DFT-r2SCAN run on Be3 Ge1 Mg1 N4 (space group P3m1) finished: max. k_t² = 2.0 %, largest d_33 over all crystal orientations = 3.0 pC/N, piezoelectric coefficient e_33 along the direction of its maximum = 0.92 C/m², maximum effective transverse piezoelectric coefficient e31,f = 0.70 C/m², piezoelectric voltage coefficient g_33 along the direction of its maximum = 24.3 mV m/N, (e31,f²/ε)_max = 5.0 GPa
r2SCAN+rVV10 run on Cl7 Na3 Sn1 (space group Cm) finished: max. k_t² = 11.5 %, piezoelectric coefficient e_33 along the direction of its maximum = 0.24 C/m², maximum effective transverse piezoelectric coefficient e31,f = 0.14 C/m², (e31,f²/ε)_max = 0.4 GPa, hydrostatic piezoelectric coefficient d_h = 24.4 pC/N
DFT-r2SCAN run on SrMgCd2O4 (space group Pmn21) finished: max. k_t² = 21.6 %, largest d_33 over all crystal orientations = 50.9 pC/N, piezoelectric coefficient e_33 along the direction of its maximum = 1.53 C/m², maximum effective transverse piezoelectric coefficient e31,f = 2.03 C/m², piezoelectric voltage coefficient g_33 along the direction of its maximum = 271.0 mV m/N, (e31,f²/ε)_max = 38.7 GPa
DFT-r2SCAN run on barium selenite (BaSeO3) (space group R3m) finished: max. k_t² = 52.1 %, largest d_33 over all crystal orientations = 111.9 pC/N, piezoelectric coefficient e_33 along the direction of its maximum = 1.66 C/m², maximum effective transverse piezoelectric coefficient e31,f = 1.40 C/m², piezoelectric voltage coefficient g_33 along the direction of its maximum = 490.7 mV m/N, (e31,f²/ε)_max = 10.6 GPa